Simulation summary

SevenNet-l3i5 (machine-learned potential) predicts that La₂PdGa (Amm2) (remark: doubtful: it relaxed to a cell whose proportions differ from the given one's by over 8%) has a formation enthalpy of -0.72 eV/atom. r²SCAN predicts that Ag5Sn (C2) (-3% biaxial strain in the (100) plane, other dimensions held) has a lowest Γ-point phonon frequency excluding acoustic modes (imaginary reported as negative) of 69.68 cm⁻¹.